Formula, Space group, Case, Method, Calculated band gap [eV]
tetragonal AcSbOSe2, P4/nmm, "2D form, 1 layer", HISS, 0.5